Computed values

a-SiO₂ with an OH site density of 4.1 sites/nm², reaction O-[C3H9Si]* + AlEt3 → O-AlEt2* + [C3H9Si]Et (AlEt3 = triethylaluminium) at a full inhibitor layer of (dimethylamino)trimethylsilane (bound by SiMe3(NMe2) + H* → SiC3H9* + C2H7N; 2.8 per nm²), 1.45 nm² supercell, gas pressure 10 Pa by transition-state theory on optB88-vdW//r2SCAN+rVV10 (remark: not checked against measurements; one patch of a glass that a learned potential made; the slab has a lower form; with estimated vibrations) → log10 of the rate constant from the adsorbed state in s⁻¹ at 250 °C -8.5
a-HfO₂ with an OH site density of 6.7 sites/nm², reaction MoCl5 → MoCl4* + Cl* at a full inhibitor layer of 3-hexyne (bound by hexyne + H* → C6H11*; 2.5 per nm²), 1.19 nm² supercell, gas pressure 10 Pa by transition-state theory on rev-vdW-DF2//r2SCAN+rVV10 (remark: not checked against measurements; an unconfirmed saddle; includes a rearrangement of the surface; one patch of a glass that a learned potential made; the adsorbed precursor is ionized, so this holds only at about one per cell; with estimated vibrations) → log10 of the rate constant from the adsorbed state in s⁻¹ at 400 °C 3.6
clean (110) facet of Mo, reaction [C4H9O3P]H* + MoO2Cl2 → [C4H9O3P]MoO2Cl* + HCl at a full inhibitor layer of butylphosphonic acid (bound by BuPO3H2 → PC4H10O3* + ½ H2; 5.9 per nm²), less one molecule per cell,, 1.54 nm² supercell, gas pressure 10 Pa by transition-state theory on optB88-vdW//r2SCAN+rVV10 (remark: not checked against measurements; from a constrained structure, not a true saddle; the adsorbed precursor is ionized, so this holds only at about one per cell; the reference layer relaxed to a lower form; with estimated vibrations) → log10 of the rate constant from the adsorbed state in s⁻¹ at 400 °C -5.8
pristine TiN(100), reaction MoCl5 → MoCl4* + Cl* at a full inhibitor layer of butanal (bound by butanal → C4H7O* + ½ H2; 5.6 per nm²), 1.78 nm² supercell, gas pressure 10 Pa by transition-state theory on rev-vdW-DF2//r2SCAN+rVV10 (remark: not checked against measurements; each molecule is taken to wait as the bound ion; from a constrained structure, not a true saddle; the adsorbed precursor is ionized, so this holds only at about one per cell; the inhibitors move aside, over an unknown barrier; the top may be a constrained point on the way into the layer; with estimated vibrations) → log10 of the rate constant from the adsorbed state in s⁻¹ at 400 °C 5.8
clean (0001) facet of Ru, reaction Hf(NMe2)4 → C8H23HfN4* + H* (by C-H scission; Hf(NMe2)4 = tetrakis(dimethylamido)hafnium) at a full inhibitor layer of acetylacetone (enol) (bound by Hacac → C5H7O2* + ½ H2; 2.5 per nm²), 1.57 nm² supercell, gas pressure 10 Pa by transition-state theory on rev-vdW-DF2//r2SCAN+rVV10 (remark: not checked against measurements; the inhibitors move aside, over an unknown barrier; with estimated vibrations) → log10 of the rate constant from the adsorbed state in s⁻¹ at 250 °C -0.6
clean (110) facet of W, reaction Hf(NMe2)4 → Hf(NMe2)3* + NMe2* (Hf(NMe2)4 = tetrakis(dimethylamido)hafnium) at a full inhibitor layer of isopropanol (bound by iPrOH → C3H7O* + ½ H2; 4.0 per nm²), less one molecule per cell,, 1.48 nm² supercell, gas pressure 10 Pa by transition-state theory on optB88-vdW//r2SCAN+rVV10 (remark: not checked against measurements; the inhibitors move aside, over an unknown barrier; with estimated vibrations) → log10 of the rate constant from the adsorbed state in s⁻¹ at 250 °C -8.3
amorphous Ta2O5 with 4.7 OH per nm², carrying the product of MoCl5 → MoCl4* + Cl* (with one of the surface's O pulled off it and onto the Mo in the product's settled form), reaction MoOCl4* + H2 → MoHCl4(OH)*, 1.27 nm² cell, gas at 10 Pa by transition-state theory on optB88-vdW//r2SCAN+rVV10 (remark: not checked against measurements; a higher saddle may lie on the way; one patch of a glass that a learned potential made; the precursor's own reaction is doubtful; the reference surface relaxed to a lower form; the slab has a lower form; with estimated vibrations) → log10 of the rate constant from the adsorbed state in s⁻¹ at 250 °C -8.5
amorphous Al2O3 with 7.2 OH per nm², reaction O-H* + MoCl5 → O-MoCl4* + HCl at a full inhibitor layer of butyl(dimethylamino)dimethylsilane (bound by SiMe2(nBu)(NMe2) + H* → SiC6H15* + C2H7N; 2.7 per nm²), 1.11 nm² cell, gas at 10 Pa by transition-state theory on optB88-vdW//r2SCAN+rVV10 (remark: not checked against measurements; a higher saddle may lie on the way; from a constrained structure, not a true saddle; one patch of a glass that a learned potential made; the slab has a lower form; with estimated vibrations) → log10 of the rate constant from the adsorbed state in s⁻¹ at 400 °C -14.0
H-passivated Si(100)-2×1 with each dimer atom bonded to one H, reaction Si-H* + SiH3(NSi2H6) → Si-NSi2H6* + SiH4, 1.18 nm² supercell, gas pressure 10 Pa by transition-state theory on optB88-vdW//r2SCAN+rVV10 (remark: r2SCAN+rVV10 missed its lab check on sticking probabilities; the saddle covers only part of the step; with estimated vibrations) → log10 of the rate constant from the adsorbed state in s⁻¹ at 250 °C -5.3
a-TiO₂ with an OH site density of 4.1 sites/nm², reaction O-H* + MoO2Br2 → O-MoOBr2(OH)*, 1.46 nm² supercell, gas pressure 10 Pa by transition-state theory on optB88-vdW//r2SCAN+rVV10 (remark: r2SCAN+rVV10 missed its lab check on sticking probabilities; a higher saddle may lie on the way; an unconfirmed saddle; from a constrained structure, not a true saddle; one patch of a glass that a learned potential made; with estimated vibrations) → log10 of the rate constant from the adsorbed state in s⁻¹ at 250 °C 5.3
amorphous Si3N4 with 4.3 NH2 and 4.3 NH per nm², reaction Mo(CO)6 → Mo(CO)5* + CO at a full inhibitor layer of 1,2,4-triazole (bound by triazole + NH2* → C2H2N3* + NH3; 3.4 per nm²), less one molecule per cell,, 1.16 nm² cell, gas at 10 Pa by transition-state theory on optB88-vdW//r2SCAN+rVV10 (remark: not checked against measurements; its edge-sharing tetrahedra may be unusually reactive; one patch of a glass that a learned potential made; the slab has a lower form; with estimated vibrations) → log10 of the rate constant from the adsorbed state in s⁻¹ at 250 °C -2.7